compound & system & functional & remark & proportion of the band due to the named motion [%] \\
\hline
alpha-cristobalite SiO₂ (101) surface carrying 4.9 × 10¹⁴ single silanols/cm² & band of the Hf-O stretch of OH bonded to Hf (mixed with the motion of the slab's own bonds; the highest in wavenumber of 3 such; one mode per cell) at the reacting site before the step Hf-O-H* + SiCl4 → Hf-O-SiCl3* + HCl (earlier: HfCl4 binds at O-H and loses Cl as HCl, then H2O replaces the grafted group's Cl with OH, releasing HCl (three times)), 1.6 nm² supercell & r²SCAN+rVV10 & less sure, as it couples to atoms that were held & 75 \\
hydroxylated α-Al2O3(0001), with 15.3 bridging OH per nm² & band of the umbrella of CH3 bonded to O (mixed with the antisymmetric deformation of CH3 bonded to O; 2 modes per cell) at the reacting site after the step O-H* + SiPh(OMe)3 → O-SiPh(OMe)2* + MeOH, 1.4 nm² cell & r²SCAN+rVV10 & the product may have lower forms & 58 \\
β-Si₃N₄(101̄0) with 4.5 NH₂/nm² and 4.5 NH/nm² & band of the bend of NH bonded to two Si (mixed with the rock of CH3 bonded to N; 2 modes per cell) at the reacting site after the step N-H* + Hf(NMe2)4 → N-Hf(NMe2)3* + HNMe2, 1.3 nm² supercell & r²SCAN+rVV10 & the product may have lower forms & 57 \\
bare Ru(0001) & band of the skeletal bend at C bonded to two C and O (mixed with the skeletal bend at CH bonded to two C and Ru; rock of CH3 bonded to C; the highest in wavenumber of 4 such; one mode per cell) at the reacting site after the step Cu(acac)2 → Cu(acac)* + acac*, 1.0 nm² cell & r²SCAN+rVV10 & the product may have lower forms & 41 \\
clean Al(111) & band of the skeletal bend at C bonded to Mo and O (mixed with the skeletal bend at Mo bonded to three Al and five C; the highest in wavenumber of 4 such; 3 modes per cell) at the reacting site after the step Mo(CO)6 → Mo(CO)5* + CO*, 1.1 nm² supercell & r²SCAN+rVV10 & the product may have lower forms & 54 \\
clean Ir(111) & band of the rock of SiH2 bonded to three Ir (mixed with the symmetric Ir-Si stretch of SiH2 bonded to three Ir; one mode per cell) at the reacting site before the step SiH3* → SiH2* + H* (earlier: SiH4 dissociates at its bond to H), 1.0 nm² supercell & r²SCAN+rVV10 & one H had left the Si atom beforehand, which the equation doesn't show & 43 \\
clean Mo(110) & band of the skeletal bend at CH bonded to two C and two Mo (the lower in wavenumber of 2 such; 2 modes per cell) at the reacting site before the step C5H5* + H* → CpH (earlier: CpH dissociates at a bond to H), 1.1 nm² supercell & r²SCAN+rVV10 & - & 68 \\
bare Si(100), with buckled dimers (p(2×2)) & band of the bend of CH bonded to two C and Hf (mixed with the C-C stretch of CH bonded to two C and Hf; the 3rd highest in wavenumber of 6 such; one mode per cell) at the reacting site after the step HfCp(NMe2)3 → Hf(C5H5)(NMe2)2* + NMe2*, 1.2 nm² cell & r²SCAN+rVV10 & the product may have lower forms & 76 \\
amorphous InGaZnO₄ with 6.9 OH/nm² & band of the In-O stretch of OH bonded to Ga and In (mixed with the skeletal bend at OH bonded to Ga and In; skeletal bend at Mo bonded to Cl and four O; one mode per cell) at the reacting site before the step O-MoO2Cl* + H2O → O-MoO2(OH)* + HCl (earlier: MoO2Cl2 binds at O-H and loses Cl as HCl), 1.2 nm² supercell & r²SCAN+rVV10 & one small patch, and a learned potential made the glass; less sure, as it couples to atoms that were held & 49 \\
clean monoclinic HfO₂(1̄11) surface & band of the rock of CH3 bonded to Si (the highest in wavenumber of 3 such; 3 modes per cell) at the reacting site after the step SiMe3Cl → SiMe3* + Cl*, 1.3 nm² supercell & r²SCAN+rVV10 & the product may have lower forms & 66 \\
clean Cu(111) & band of the bend of CH bonded to two C and Cu (mixed with the bend of CH bonded to two C and Ru; the 6th highest in wavenumber of 8 such; one mode per cell) at the reacting site after the step RuCp2 → Ru(C5H5)* + C5H5*, 0.9 nm² supercell & r²SCAN+rVV10 & the product may have lower forms & 43 \\
(101̄0) surface of AlN with one NH₂ group bonded to each outermost aluminum and one hydrogen atom to each outermost nitrogen & band of the bend of NH bonded to Al and Hf (mixed with the antisymmetric Hf-N stretch of NH2 bonded to Hf; the lower in wavenumber of 2 such; one mode per cell) at the reacting site after the step N-H* + N-Hf(NH2)3* → (N)2Hf(NH2)2* + NH3 (earlier: HfCl4 binds at N-H and loses Cl as HCl, then NH3 replaces the grafted group's Cl with NH2, releasing HCl (three times)), 0.9 nm² supercell & r²SCAN+rVV10 & the product may have lower forms & 45 \\
clean W(110) & band of the bend of CH bonded to two C and W (mixed with the bend of CH bonded to two C and three W; C-C stretch of CH bonded to two C and W; the higher in wavenumber of 2 such; one mode per cell) at the reacting site after the step RuCp2 → Ru(C5H5)* + C5H5*, 1.1 nm² supercell & r²SCAN+rVV10 & the product may have lower forms & 37 \\
hydroxylated monoclinic ZrO2(-111), with 4.5 bridging OH per nm² & band of the torsion of OH bonded to Zr (mixed with the bend of OH bonded to Hf and Zr; one mode per cell) at the reacting site after the step O-HfCl3* + H2O → O-HfCl2(OH)* + HCl (earlier: HfCl4 binds at O-H and loses Cl as HCl), 1.3 nm² cell & r²SCAN+rVV10 & the product may have lower forms & 60 \\
amorphous Si₂N₂O with 1.7 NH₂/nm², 3.4 OH/nm² and 3.4 NH/nm² & band of the symmetric Si-N stretch of NH bonded to two Si (one mode per cell), 1.2 nm² supercell & r²SCAN+rVV10 & one small patch, and a learned potential made the glass; less sure, as it couples to atoms that were held & 63 \\
fluorinated rutile TiO2(110), with 5.2 terminal F and 5.2 bridging F per nm² & band of the symmetric Ti-F stretch of F bonded to two Ti (mixed with the motion of the slab's own bonds; 6 modes per cell), 1.1 nm² supercell & r²SCAN+rVV10 & one of several forms of this termination; less sure, as it couples to atoms that were held & 70 \\